- barium hafnium sulfide (BaHfS3) [I4/mcm], neutral hafnium vacancy, 30-atom cell, from the pure elements: PET-OMat-S (machine-learned potential) defect formation energy 8.35 eV
- TaSi3C4 [P3m1], (11-20) surface, 7.9 Å film: DFT (PBEsol) density of states within about 0.2 eV of the Fermi level 0.175 states/eV per atom
- TiSiC2 [P63mc], titanium-site bismuth, 25% Bi: TASK net spin moment of the cell 1 μB, largest spin moment on one atom 0.274 μB
- W2Mo5 [C2/m], (110) surface, 4.3 Å film: DFT (PBE) work function 4.32 eV